Simulation summary

r2SCAN gives rhombohedral ZnGa2Al4 (R-3m, #166) a reflectance (λ = 450 nm) of 91 %, a reflectance (λ = 550 nm) of 91 %, a reflectance (λ = 633 nm) of 90 % and a reflectance (λ = 650 nm) of 90 %.
r2SCAN+rVV10 gives As8Se9 (R-3m) a reflectance (λ = 450 nm) of 68 %, a reflectance (λ = 550 nm) of 63 %, a reflectance (λ = 633 nm) of 60 % and a reflectance (λ = 650 nm) of 59 %.
r2SCAN predicts that orthorhombic Cu2Ag2Au3 (Cmmm, #65) has a reflectance (λ = 450 nm) of 55 %, a reflectance (λ = 550 nm) of 66 %, a reflectance (λ = 633 nm) of 75 % and a reflectance (λ = 650 nm) of 78 %.
r2SCAN+rVV10 predicts that monoclinic Ta2NiSe6 (C2/m, #12) has a reflectance (λ = 450 nm) of 34 %, a reflectance (λ = 550 nm) of 36 %, a reflectance (λ = 633 nm) of 37 % and a reflectance (λ = 650 nm) of 36 %.
r2SCAN+U predicts that cubic Cu3MgCo4O12 (Im-3, #204) has a reflectance (λ = 450 nm) of 33 %, a reflectance (λ = 550 nm) of 37 %, a reflectance (λ = 633 nm) of 32 % and a reflectance (λ = 650 nm) of 32 %.
r2SCAN gives L21 Ni2ZrIn a reflectance (λ = 450 nm) of 44 %, a reflectance (λ = 550 nm) of 40 %, a reflectance (λ = 633 nm) of 48 % and a reflectance (λ = 650 nm) of 50 %.
r2SCAN predicts that Sc4RhPt2 (R-3m) has a reflectance (λ = 450 nm) of 34 %, a reflectance (λ = 550 nm) of 48 %, a reflectance (λ = 633 nm) of 53 % and a reflectance (λ = 650 nm) of 55 %.
r2SCAN predicts that monoclinic Y2Ag2Zn3 (C2/m, #12) has a reflectance (λ = 450 nm) of 48 %, a reflectance (λ = 550 nm) of 61 %, a reflectance (λ = 633 nm) of 67 % and a reflectance (λ = 650 nm) of 68 %.
r2SCAN gives cubic HfMnCo2 (Fm-3m, #225) a reflectance (λ = 450 nm) of 52 %, a reflectance (λ = 550 nm) of 49 %, a reflectance (λ = 633 nm) of 50 % and a reflectance (λ = 650 nm) of 50 %.
r2SCAN predicts that tetragonal ZnGa8 (I4/mmm, #139) has a reflectance (λ = 450 nm) of 90 %, a reflectance (λ = 550 nm) of 89 %, a reflectance (λ = 633 nm) of 90 % and a reflectance (λ = 650 nm) of 90 %.
r2SCAN gives tetragonal Ca4GeSb (P4/mmm, #123) a reflectance (λ = 450 nm) of 33 %, a reflectance (λ = 550 nm) of 31 %, a reflectance (λ = 633 nm) of 27 % and a reflectance (λ = 650 nm) of 26 %.
r2SCAN predicts that tetragonal SrMg4Cu2 (P42/mnm, #136) has a reflectance (λ = 450 nm) of 75 %, a reflectance (λ = 550 nm) of 80 %, a reflectance (λ = 633 nm) of 77 % and a reflectance (λ = 650 nm) of 77 %.